Simulation summary

Task: estimate the GGA-PBEsol result for Nb4Pd3P8 (P-4m2).
Answer: near-Fermi-level density of states (DOS, window half-width ≈ 0.4 eV) 0.418 states/eV per atom

Task: estimate the PBEsol+D3(BJ) result for rhombohedral cesium germanium triiodide (remark: doubtful: the gap is so narrow that the bands may be crossed or inverted).
Answer: computed direct band gap 0.062 eV
Experiment gives CsGeI3 (R3m) a band gap of 1.6 eV.

Task: estimate the r²SCAN result for YAlO3 (yttrium orthoaluminate) (Cm).
Answer: computed direct band gap 4.203 eV

Q: What does GGA-PBE give for Ni2HgSi (P4/mmm)?
A: The V/N is 13.6 Å³ per atom.

Task: estimate the GGA-PBEsol result for La2O2Se (lanthanum oxyselenide) (P-3m1).
Answer: lowest q = 0 optical phonon frequency ν_opt (minus sign if imaginary) 104.9 cm-1

Q: What does rev-vdW-DF2 give for SnGeBi2S5 (R3m)?
A: The ρ_calc is 5.684 g/cm^3, the mean nearest-neighbour distance is 2.709 Å, the cell length a is 3.965 Å, the lattice constant c is 49.54 Å and the mean first-shell distance at the S site is 2.821 Å.

Q: What does GGA-PBEsol give for In (indium) (I4/mmm)?
A: The near-Fermi-level density of states (DOS, window half-width ≈ 0.2 eV) is 0.443 states/eV per atom, the average electron speed at the Fermi level is 15.25 10⁵ m/s, the c11 is 54.81 GPa, the c12 is 40.50 GPa, the c13 is 44.01 GPa and the c33 is 50.41 GPa.
As measured, it has a C11 of 45.1 GPa (bct, single crystal, 300 K), a C12 of 40 GPa (single crystal), a C13 of 40.4 GPa (tetragonal, single crystal, 300 K, adiabatic) and a C33 of 44.4 GPa (single crystal, 293 K).

Q: What does rev-vdW-DF2 give for Hf2ZrSe6 (P-3m1)?
A: The computed direct band gap is 1.098 eV.

Q: What does SevenNet-0 (machine-learned potential) give for ScNbO4 (Cmmm)?
A: The bulk modulus K is 178 GPa.

Task: estimate the GGA-PBE result for CsW2C6 (Fd-3m).
Answer: ρ_calc 4.995 g/cm^3, mean nearest-neighbour distance 2.273 Å, cell length a 11.51 Å and mean C-site bond distance (CN = 2) 2.048 Å

Q: What does LDA give for Pb4SSe3 (Pmm2) (remark: doubtful)?
A: The V/N is 27.1 Å³ per atom.

Task: estimate the GGA-PBEsol result for LaYAl2O6 (R32).
Answer: computed direct band gap 4.557 eV

Task: estimate the revPBE result for NbAl2 (Fm-3m).
Answer: near-Fermi-level density of states (DOS, window half-width ≈ 0.2 eV) 1.120 states/eV per atom

Q: What does GGA-PBEsol give for Mg3ScGaO6 (R3m) (+0.75% [1-100]/[0001] shear strain)?
A: The harmonic mean of the directional hole effective masses is 1.211 m₀, the energy difference ΔE with respect to the unstrained lattice is 0.114 meV/atom and the τ_shear is 0.423 GPa.

Task: estimate the GGA-PBE result for Pb2FeNbO6 (P4/mmm) ((001) in-plane biaxial strain of +2.4%, no out-of-plane cell relaxation) (remark: not the ground state; doubtful).
Answer: near-Fermi-level density of states (DOS, window half-width ≈ 0.2 eV) 0.246 states/eV per atom and energy difference ΔE with respect to the unstrained lattice 15.60 meV/atom

Task: estimate the PET-OMat-S (machine-learned potential) result for W3NbSe3Te5 (Pm) (remark: doubtful: it includes the strain energy of another functional's geometry).
Answer: formation energy -0.29 eV/atom